r2SCAN+rVV10 predicts that the etch step (*O)3TiF + HCl(g) → (*O)2TiClF···*OH (HCl adding across the Ti-O back bond; Ti in place of the reacting Si atom) on α-cristobalite SiO2(101) with 4.9 single silanols per nm² (1.63 nm² cell) has a highest occupied orbital energy of the initial slab on the absolute vacuum scale of -8.26 eV, a LUMO level of the slab before the etch step (E_vac = 0) of -3.30 eV and a change in outward dipole moment per cell from the initial surface to the transition state of -0.18 e Å.
r2SCAN+rVV10 gives the etch step (*Si)(*SiH)SiCl2 + Cl2(g) → (*SiH)SiCl3 + *SiCl (Cl2 breaking the Si-Si back bond; once the site has reacted with 1 HCl) on hydrogen-terminated silicon (110) with one Si-H bond per top-layer atom (1.25 nm² surface cell) (remark: its k-points omit Γ, so the gap may be too wide) a highest occupied orbital energy of the initial slab on the absolute vacuum scale of -5.55 eV and a LUMO level of the slab before the etch step (E_vac = 0) of -3.52 eV.